First-principles data

With optB88-vdW//r2SCAN+rVV10, we obtain for the reaction [C5H14NSi]* + Hf(NMe2)4 → NMe2* + [C5H14NSi]Hf(NMe2)3* (Hf(NMe2)4 = tetrakis(dimethylamido)hafnium) at a full inhibitor layer of (dimethylamino)trimethylsilane (bound by SiMe3(NMe2) → SiC5H14N* + ½ H2; 2.2 per nm²) on Ru(10-10) (clean surface) (A = 0.92 nm² per cell) (remark: not checked against measurements; a structure isn't fully relaxed; crowded by its periodic images; from a constrained structure, not a true saddle; its electronic state is in doubt; r2SCAN+rVV10's magnetism here may be an artefact) an activation barrier (from the adsorbed state) of 3.46 eV.
Calculations on H2O adsorbed on a full inhibitor layer of butylamine (bound by BuNH2 → C4H10N* + ½ H2; 6.1 per nm²) on W(110) (clean surface) (A = 1.48 nm² per cell) with RPBE//r2SCAN+rVV10 (remark: r2SCAN+rVV10 missed its lab check on layers' densities and losses) yield a molecular adsorption energy (negative if bound) of 0.00 eV.
With transition-state theory on rev-vdW-DF2//r2SCAN+rVV10, we obtain for the reaction AlH3(NMe3) → AlH3* + NMe3 (AlH3(NMe3) = trihydrido(trimethylamine)aluminium) at a full inhibitor layer of (dimethylamino)trimethylsilane (bound by SiMe3(NMe2) + H* → SiC3H9* + C2H7N; 2.8 per nm²), less one molecule per cell, on a-SiO2 slab with 4.1 surface OH per nm² (at a gas pressure of 10 Pa, in a 1.45 nm² simulation cell) (remark: not checked against measurements; from a constrained structure, not a true saddle; one patch of a glass that a learned potential made; the products lie above the transition state; the slab has a lower form; with estimated vibrations) a log10 of the net rate per site in s⁻¹, ignoring competing reactions (150 °C) of -1.3, a log10 of the net rate per site in s⁻¹, ignoring competing reactions (250 °C) of -0.4 and a log10 of the net rate per site in s⁻¹, ignoring competing reactions (350 °C) of 0.1.
Calculations on the reaction Mn(iPr-amd)2 → Mn(iPr-amd)* + iPr-amd* (Mn(iPr-amd)2 = bis(N,N'-diisopropylacetamidinato)manganese) on bare (100) face of TiN (A = 1.78 nm² per cell) with optB88-vdW//r2SCAN+rVV10 (remark: r2SCAN+rVV10 missed its lab check on barriers; from a constrained structure, not a true saddle) yield an activation barrier (from the adsorbed state) of 0.89 eV and a transition-state energy (relative to the separated reactants) of -1.67 eV.
With r2SCAN+rVV10, we obtain for the reaction HfCl4 → HfCl3* + Cl* at a full inhibitor layer of butyltrihydroxysilane (bound by Si(nBu)(OH)3 + OH* → SiC4H11O3* + H2O; 4.2 per nm²), less one molecule per cell, on a-HfO2 slab with 6.7 surface OH per nm² (A = 1.19 nm² per cell) (remark: not checked against measurements; one patch of a glass that a learned potential made; other bonds change too; the inhibitors move aside, over an unknown barrier; the reference layer relaxed to a lower form) a reaction energy (from the separated reactants to the adsorbed products) of -1.64 eV.
Calculations on the reaction Ru(EtCp)2 → Ru(EtCp)* + EtCp* (Ru(EtCp)2 = bis(ethylcyclopentadienyl)ruthenium) at a full inhibitor layer of butanethiol (bound by BuSH → C4H9S* + H*; 4.4 per nm²), less one molecule per cell, on NiSi(010) without adsorbates, in the Pnma convention that takes b as the shortest axis (at a gas pressure of 10 Pa, in a 1.13 nm² simulation cell) with transition-state theory on r2SCAN+rVV10 (remark: not checked against measurements; from a constrained structure, not a true saddle; the reference layer relaxed to a lower form; the slab has a lower form; with estimated vibrations) yield a log10 of the prefactor of the reaction from the adsorbed state in s⁻¹ (250 °C) of 13.0 and a log10 of the rate constant of the reaction from the adsorbed state in s⁻¹ (250 °C) of -27.3.
Calculations on the reaction N-[C6H12BO2]* + Hf(NMe2)4 → N-Hf(NMe2)3* + [C6H12BO2]NMe2 (Hf(NMe2)4 = tetrakis(dimethylamido)hafnium) at a full inhibitor layer of pinacolborane (bound by HBpin + H* → BC6H12O2* + H2; 1.7 per nm²), less one molecule per cell, on a-Si3N4 with 4.3 NH2/nm² and 4.3 NH/nm² (at a gas pressure of 10 Pa, in a 1.16 nm² simulation cell) with transition-state theory on rev-vdW-DF2//r2SCAN+rVV10 (remark: not checked against measurements; crowded by its periodic images; its edge-sharing tetrahedra may be unusually reactive; one patch of a glass that a learned potential made; the slab has a lower form; with estimated vibrations) yield a log10 of the rate constant of the reaction from the adsorbed state in s⁻¹ (250 °C) of -9.9.
Calculations on tetrakis(tert-butoxo)hafnium adsorbed on pristine amorphous Al2O3 (at a gas pressure of 10 Pa, in a 1.11 nm² simulation cell) with transition-state theory on optB88-vdW//r2SCAN+rVV10 (remark: not checked against measurements; crowded by its periodic images; one patch of a glass that a learned potential made) yield a log10 of the equilibrium fractional coverage by the intact molecule, ignoring reactions (250 °C) of 0.0.
Calculations on the reaction Ta(NtBu)(NMe2)3 → C10H26N4Ta* + H* (by C-H scission; Ta(NtBu)(NMe2)3 = (tert-butylimido)tris(dimethylamido)tantalum) at a full inhibitor layer of butanethiol (bound by BuSH → C4H9S* + ½ H2; 5.9 per nm²) on Mo(110) (clean surface) (A = 1.54 nm² per cell) with r2SCAN+rVV10 (remark: not checked against measurements; from a constrained structure, not a true saddle; the inhibitors move aside, over an unknown barrier) yield a transition-state energy (relative to the separated reactants) of 5.89 eV, an activation barrier (from the adsorbed state) of 6.55 eV and a shift of the transition-state energy by the inhibitor (inhibited less uninhibited surface, each at its best site) of 9.39 eV.
With transition-state theory on r2SCAN+rVV10, we obtain for tricarbonyl(2,3-dimethylbutadiene)ruthenium adsorbed on amorphous Si2N2O with 1.7 NH2, 3.4 OH and 3.4 NH per nm² (1.18 nm² cell) (remark: not checked against measurements; one patch of a glass that a learned potential made; the slab has a lower form) a Arrhenius activation energy of molecular desorption (250 °C) of 0.73 eV, a log10 of the prefactor of molecular desorption in s⁻¹ (250 °C) of 18.7, a log10 of the rate constant of molecular desorption in s⁻¹ (150 °C) of 10.0, a log10 of the rate constant of molecular desorption in s⁻¹ (250 °C) of 11.7 and a log10 of the rate constant of molecular desorption in s⁻¹ (350 °C) of 12.8.
Calculations on the reaction O-H* + Ru(EtCp)2 → O-Ru(EtCp)* + EtCpH (Ru(EtCp)2 = bis(ethylcyclopentadienyl)ruthenium) at a full inhibitor layer of (dimethylamino)trimethylsilane (bound by SiMe3(NMe2) + H* → SiC3H9* + C2H7N; 2.7 per nm²), less one molecule per cell, on amorphous MoO3 with an OH density of 4.1 nm⁻², as a model of native Mo oxide (at a gas pressure of 10 Pa, in a 1.46 nm² simulation cell) with transition-state theory on r2SCAN+rVV10 (remark: not checked against measurements; a lower path may exist; from a constrained structure, not a true saddle; one patch of a glass that a learned potential made; with estimated vibrations) yield a Arrhenius activation energy of the reaction from the adsorbed state (250 °C) of 2.39 eV, a log10 of the prefactor of the reaction from the adsorbed state in s⁻¹ (250 °C) of 13.2, a log10 of the rate constant of the reaction from the adsorbed state in s⁻¹ (250 °C) of -9.8, a log10 of the reverse rate constant in s⁻¹ (250 °C) of -0.3 and a log10 of the reaction probability per collision (250 °C) of -18.3.
With transition-state theory on optB88-vdW//r2SCAN+rVV10, we obtain for the reaction Ru(EtCp)(dmpd) → C14H19Ru* + H* (by C-H scission; Ru(EtCp)(dmpd) = (2,4-dimethylpentadienyl)(ethylcyclopentadienyl)ruthenium) at a full inhibitor layer of aniline (bound by aniline → C6H6N* + ½ H2; 5.4 per nm²), less one molecule per cell, on Cu(111) (clean surface) (at a gas pressure of 10 Pa, in a 1.48 nm² simulation cell) (remark: not checked against measurements; a structure isn't fully relaxed; a surface atom is drawn up, over an unknown barrier; from a constrained structure, not a true saddle; the final products' energy is unknown; with estimated vibrations) a log10 of the net rate per site in s⁻¹, ignoring competing reactions (150 °C) of -26.7, a log10 of the net rate per site in s⁻¹, ignoring competing reactions (250 °C) of -21.8 and a log10 of the net rate per site in s⁻¹, ignoring competing reactions (350 °C) of -18.4.
With rev-vdW-DF2//r2SCAN+rVV10, we obtain for the reaction SiMe2(NMe2)2 → SiMe2(NMe2)* + NMe2* (SiMe2(NMe2)2 = bis(dimethylamino)dimethylsilane) on wurtzite CoO(0001) with 5.7 bridging OH per nm² (a model of cobalt's native oxide) (1.40 nm² cell) (remark: r2SCAN+rVV10 missed its lab check on barriers; this method nearly closes the oxide's gap) a transition-state energy (relative to the separated reactants) of -0.02 eV.
Calculations on the initial uptake of (cyclopentadienyl)tris(dimethylamido)hafnium with no inhibitor on bare Cu(111) versus amorphous HfO2 with 6.7 F per nm² (precursor at 10 Pa) with transition-state theory on optB88-vdW//r2SCAN+rVV10 (no better than guessing on published processes) (remark: r2SCAN+rVV10 missed its lab check on sticking probabilities; first steps on ideal surfaces, not a film's selectivity; one patch of a glass that a learned potential made; the limits are for a further step that takes 1 s or no time; the slab has a lower form; this approach missed its lab check on selectivity; uptake on Cu(111) may be too high; uptake on fluorinated HfO2 may be too high) yield a lower limit of log10 of the uptake rate on Cu(111) over that on fluorinated HfO2 (350 °C) of -1.6 and a upper limit of log10 of the uptake rate on Cu(111) over that on fluorinated HfO2 (350 °C) of 0.9.
Calculations on the reaction Mo(NtBu)2(NMe2)2 → Mo(NtBu)2(NMe2)* + NMe2* (Mo(NtBu)2(NMe2)2 = bis(tert-butylimido)bis(dimethylamido)molybdenum) on Co(0001) (clean surface) (A = 1.47 nm² per cell) with RPBE//r2SCAN+rVV10 (remark: r2SCAN+rVV10 missed its lab check on barriers; from a constrained structure, not a true saddle) yield an activation barrier (from the adsorbed state) of 0.35 eV and a transition-state energy (relative to the separated reactants) of 1.57 eV.
With transition-state theory on r2SCAN+rVV10, we obtain for the reaction Si-H* + Hf(NEtMe)4 → Si-Hf(NEtMe)3* + HNEtMe (Hf(NEtMe)4 = tetrakis(ethylmethylamido)hafnium) on Si(110) slab with one H adsorbed on each Si atom of the top layer (at a gas pressure of 10 Pa, in a 1.25 nm² simulation cell) (remark: this method missed its lab check on sticking probabilities; a higher saddle may lie on the way; crowded by its periodic images) a Arrhenius activation energy of the reaction from the adsorbed state (250 °C) of 0.72 eV, a log10 of the prefactor of the reaction from the adsorbed state in s⁻¹ (250 °C) of 12.3 and a log10 of the rate constant of the reaction from the adsorbed state in s⁻¹ (250 °C) of 5.3.
Calculations on the reaction RuO4 → RuO2* + O* + O* on bare (100) face of TiC (A = 1.21 nm² per cell) with r2SCAN+rVV10 (remark: not checked against measurements; the path was followed in a higher electronic state) yield a reaction energy (from the separated reactants to the adsorbed products) of -5.79 eV.
Calculations on (1-ethyl-1,4-cyclohexadiene)(ethylbenzene)ruthenium adsorbed on (0001) face of 4H-SiC with a single hydrogen atom on every outermost silicon (A = 0.98 nm² per cell) with transition-state theory on HSE06-D3(BJ)//r2SCAN+rVV10 (remark: not checked against measurements; crowded by its periodic images; on the hexagonally stacked one of this polytype's two terraces) yield a Arrhenius activation energy of molecular desorption (250 °C) of 0.83 eV, a log10 of the rate constant of molecular desorption in s⁻¹ (150 °C) of 7.9, a log10 of the rate constant of molecular desorption in s⁻¹ (250 °C) of 9.8, a log10 of the rate constant of molecular desorption in s⁻¹ (350 °C) of 11.1 and a log10 of the rate constant of molecular desorption in s⁻¹ (450 °C) of 12.0.
Calculations on the initial uptake of (cyclopentadienyl)tris(dimethylamido)hafnium with no inhibitor on bare Cu(111) versus β-Si3N4(0001) with 6.0 Cl and 6.0 NH per nm² (10 Pa precursor partial pressure) with transition-state theory on r2SCAN+rVV10 (no better than guessing on published processes) (remark: this method missed its lab check on sticking probabilities; first steps on ideal surfaces, not a film's selectivity; the limits are for a further step that takes 1 s or no time; this approach missed its lab check on selectivity; uptake on Cu(111) may be too high; uptake on chlorinated Si3N4 may be too high) yield a lower limit of log10 of the uptake rate on Cu(111) over that on chlorinated Si3N4 (150 °C) of 36.9, a lower limit of log10 of the uptake rate on Cu(111) over that on chlorinated Si3N4 (250 °C) of 31.7, a lower limit of log10 of the uptake rate on Cu(111) over that on chlorinated Si3N4 (350 °C) of 27.6, a upper limit of log10 of the uptake rate on Cu(111) over that on chlorinated Si3N4 (150 °C) of 44.3, a upper limit of log10 of the uptake rate on Cu(111) over that on chlorinated Si3N4 (250 °C) of 37.6 and a upper limit of log10 of the uptake rate on Cu(111) over that on chlorinated Si3N4 (350 °C) of 32.6.
With r2SCAN+rVV10, we obtain for the reaction Ge-H* + SiCl4 → Ge-SiCl3* + HCl on dimerized Ge(100)-(2×1) surface saturated with one H atom per dimer atom (A = 1.28 nm² per cell) (remark: not checked against measurements) a reaction energy (from the separated reactants to the adsorbed products) of 0.11 eV, a reaction energy (from the separated reactants to the separated products) of 0.29 eV and a desorption energy of the gaseous product of 0.18 eV.
Calculations on the reaction O-H* + Ru(cymene)(chd) → O-Ru(chd)(cymene·H)* (Ru(cymene)(chd) = (1,3-cyclohexadiene)(p-cymene)ruthenium) on a-Ta2O5 slab with 4.7 surface OH per nm² (A = 1.27 nm² per cell) with HSE06-D3(BJ)//r2SCAN+rVV10 (remark: r2SCAN+rVV10 missed its lab check on barriers; a lower path may exist; one patch of a glass that a learned potential made; the slab has a lower form) yield an activation barrier (from the adsorbed state) of 1.71 eV and a transition-state energy (relative to the separated reactants) of -0.01 eV.
With r2SCAN+rVV10, we obtain for the reaction [C5H7O2]* + Ru(EtCp)2 → EtCp* + [C5H7O2]Ru(EtCp)* (Ru(EtCp)2 = bis(ethylcyclopentadienyl)ruthenium) at a full inhibitor layer of acetylacetone (enol) (bound by Hacac + OH* → C5H7O2* + H2O; 2.5 per nm²), less one molecule per cell, on amorphous-like RuO2 layer on Ru(0001) with 3.8 surface OH per nm² (modelling Ru's native oxide) (A = 1.57 nm² per cell) (remark: not checked against measurements; from a constrained structure, not a true saddle; its electronic state is in doubt; one patch of a glass that a learned potential made) a transition-state energy (relative to the separated reactants) of 2.70 eV and an activation barrier (from the adsorbed state) of 3.99 eV.
Calculations on MoCl5 adsorbed on a full inhibitor layer of 3-hexyne (bound by hexyne → C6H9* + H*; 2.6 per nm²), less one molecule per cell, on clean TiSi2(001) with the C54 structure (at a gas pressure of 10 Pa, in a 1.57 nm² simulation cell) with transition-state theory on optB88-vdW//r2SCAN+rVV10 (remark: not checked against measurements; the slab has a lower form; with estimated vibrations) yield a log10 of the equilibrium fractional coverage by the intact molecule, ignoring reactions (400 °C) of 0.0.